{"compound": "hydroxylated α-Al2O3(0001) surface with 15.3 bridging OH groups per nm²", "system": "band of the O-H stretch of hydrogen-bonded OH bonded to two Al (the higher in wavenumber of 2 such; one mode per cell) at the reacting site before the step O-SiMe3* + Al2Me6 → O-Al2Me5* + SiMe4 (earlier: SiMe3(NMe2) binds at O-H and loses NMe2 as HNMe2), 1.4 nm² cell", "method": "DFT (PBEsol)", "remark": "not checked against measurements", "infrared intensity (per cell, field normal to the surface) [km/mol]": 130}
{"compound": "pristine Mo(110) slab", "system": "band of the antisymmetric W-Cl stretch of Cl bonded to Mo and W (one mode per cell) at the reacting site after the step WCl5 → WCl4* + Cl*, 1.1 nm² cell", "method": "DFT (PBEsol)", "remark": "not checked against measurements; the product may have lower forms", "infrared intensity (per cell, field normal to the surface) [km/mol]": 0.1}
{"compound": "otherwise clean Si0.75Ge0.25(001)-2×1", "system": "band of the Si-Cl stretch of Cl bonded to Si (one mode per cell) at the reacting site before the step Cl* + H* → HCl(g) (at neighbouring atoms of two dimers in one row (Si-Cl and Si-H)), 2.4 nm² cell", "method": "rev-vdW-DF2", "remark": "not checked against measurements", "infrared intensity (per cell, field normal to the surface) [km/mol]": 23}
{"compound": "amorphous SiO2 surface carrying 4.1 × 10¹⁴ OH/cm²", "system": "band of the Si-O stretch of OH bonded to Mo and Si (mixed with the Si-O stretch of OH bonded to Si; one mode per cell) at the reacting site before the step O-H* + O-MoOCl3* → (O)2MoOCl2* + HCl (earlier: MoOCl4 binds at O-H and loses Cl as HCl), 1.5 nm² cell", "method": "DFT (PBEsol)", "remark": "not checked against measurements; one small patch, and a learned potential made the glass", "infrared intensity (per cell, field normal to the surface) [km/mol]": 30}
{"compound": "Si0.5Ge0.5(100) surface with OH on the dimer Si and H on the dimer Ge, in a zigzag pattern along each row", "system": "band of the Ge-H stretch of GeH bonded to three Si (one mode per cell) at the reacting site before the step O-H* + SiMe3(NMe2) → O-SiMe3* + HNMe2, 1.2 nm² cell", "method": "rev-vdW-DF2", "remark": "not checked against measurements; one random arrangement of the alloy", "infrared intensity (per cell, field normal to the surface) [km/mol]": 36}
{"compound": "Si(100)-(2×1), with one H on each dimer atom", "system": "band of the C-H stretch of CH bonded to two C and Si (one mode per cell) at the reacting site after the step Si-H* + CoCp2 → Si-C5H5* + CoH(C5H5), 1.2 nm² cell", "method": "r2SCAN+rVV10", "remark": "not checked against measurements; the product may have lower forms", "infrared intensity (per cell, field normal to the surface) [km/mol]": 0.2}
{"compound": "bare Rh(111)", "system": "band of the C-C stretch of CH bonded to two C and Ru (the lower in wavenumber of 2 such; one mode per cell) at the reacting site after the step RuCp2 → Ru(C5H5)* + C5H5*, 1.0 nm² cell", "method": "r2SCAN+rVV10", "remark": "not checked against measurements; the product may have lower forms", "infrared intensity (per cell, field normal to the surface) [km/mol]": 5.2}
{"compound": "amorphous InGaZnO4 with 6.9 OH per nm²", "system": "band of the rock of SiH2 bonded to two O (mixed with the skeletal bend at SiH2 bonded to two O; one mode per cell) at the reacting site after the step O-H* + O-SiH3* → (O)2SiH2* + H2 (earlier: SiH3(NiPr2) binds at O-H and loses NiPr2 as HNiPr2), 1.2 nm² cell", "method": "rev-vdW-DF2", "remark": "not checked against measurements; one small patch, and a learned potential made the glass; the product may have lower forms", "infrared intensity (per cell, field normal to the surface) [km/mol]": 26}